Computed values

At the r2SCAN+rVV10 on rev-vdW-DF2 geometries level, an ordered monolayer of the sulfonic acid C18H38O3S (R-SO3H → RSO3* + ½ H2, R = octadecyl) on bare Cu(100) substrate (3.94 molecules per nm², 1 per cell) (remark: not checked against measurements) shows a grafting energy per molecule from the vapour onto the ungrafted surface (favourable when negative) of -3.12 eV and a surface work function prior to functionalisation of 4.70 eV. According to rev-vdW-DF2, an ordered monolayer of the carboxylic acid C13H26O2 (R-COOH → RCOO* + H*, R = dodecyl, H* on a surface anion) on HfO$_2$($\bar{1}$11) (monoclinic, clean surface) (2.29 molecules per nm², 1 per cell) (remark: not checked against measurements) has a grafting energy per molecule from the vapour onto the ungrafted surface (favourable when negative) of -3.39 eV and a monolayer formation energy per unit area from the uncoated surface and the gas (negative if favourable) of -7.8 eV/nm².